| crystal | symmetry | lab value | functional | result |
|---|---|---|---|---|
| CuGaGe2P4 | I-4 | - | r2SCAN+rVV10 | ρ_calc 4.35 g/cm³; ΔE vs. competing phases -13 meV per atom; energy of cohesion 3.93 eV atom⁻¹ |
| LaNi2Sb2 (lanthanum nickel antimonide) | I4/mmm, #139 | - | r²SCAN | ρ_calc 8.05 g/cm³; ΔE vs. competing phases 45 meV per atom; energy of cohesion 4.36 eV atom⁻¹; electronic density of states at the Fermi level N(E_F) 0.40 per eV per atom |
| 2H-molybdenum disulfide | P63/mmc, #194 | density 5.06 g/cm³ (hexagonal, molybdenite, 288 K) | r2SCAN+D4 | ρ_calc 4.88 g/cm³; ΔE vs. competing phases -256 meV per atom |
| BaAuSi | P-6m2 | - | r²SCAN | ρ_calc 7.37 g/cm³; ΔE vs. competing phases 48 meV per atom; energy of cohesion 4.04 eV atom⁻¹; electronic density of states at the Fermi level N(E_F) 0.64 per eV per atom |
| tin(II) carbonate | R3m, #160 | - | r²SCAN | ρ_calc 4.51 g/cm³; ΔE vs. competing phases 204 meV per atom; energy of cohesion 5.21 eV atom⁻¹ |
| MgGaF5 (magnesium gallium fluoride) | C2221, #20 | - | r2SCAN+rVV10 | ρ_calc 4.15 g/cm³; ΔE vs. competing phases 15 meV per atom; energy of cohesion 4.65 eV atom⁻¹ |
| ZnGeSe2 | P3m1 | - | r2SCAN+rVV10 | ρ_calc 5.31 g/cm³; ΔE vs. competing phases 82 meV per atom; energy of cohesion 3.24 eV atom⁻¹ |
| Hg(SeCN)2 | P21/c, #14 | - | r2SCAN+D4 | ρ_calc 4.54 g/cm³; ΔE vs. competing phases 459 meV per atom |
| ThV2O6(SeO3) | Pbcm, #57 | - | r²SCAN | ρ_calc 5.18 g/cm³; ΔE vs. competing phases 6 meV per atom; energy of cohesion 5.86 eV atom⁻¹ |
| Na2Au | I4/mcm | - | PBEsol | ρ_calc 5.46 g/cm³; electronic density of states at the Fermi level N(E_F) 0.30 per eV per atom |
| PbCl2-type thorium disulfide | Pnma, #62 | density 7.36 g/cm³ (theoretical density), cohesive energy 6.15 eV per atom (heats of formation) | r2SCAN+rVV10 | ρ_calc 7.33 g/cm³; ΔE vs. competing phases -129 meV per atom; energy of cohesion 6.50 eV atom⁻¹ |
| SrPd2H2 (strontium palladium hydride) | I-4m2, #119 | - | PBEsol | ρ_calc 7.50 g/cm³; electronic density of states at the Fermi level N(E_F) 0.29 per eV per atom |
| MgRhH (magnesium rhodium hydride) | P4/mmm, #123 | - | r²SCAN | ρ_calc 6.46 g/cm³; ΔE vs. competing phases -30 meV per atom; energy of cohesion 3.62 eV atom⁻¹; electronic density of states at the Fermi level N(E_F) 0.24 per eV per atom |
| TaI2Cl2 | Immm, #71 | - | r2SCAN+D4 | ρ_calc 5.40 g/cm³; ΔE vs. competing phases -19 meV per atom |
| Pd3In | Pm-3m | - | r²SCAN | ρ_calc 11.27 g/cm³; energy of cohesion 4.15 eV atom⁻¹; electronic density of states at the Fermi level N(E_F) 0.751 per eV per atom |
| HgTaVO6 (mercury tantalum vanadium oxide) | Cm, #8 | - | r2SCAN+D4 | ρ_calc 7.63 g/cm³; ΔE vs. competing phases 49 meV per atom |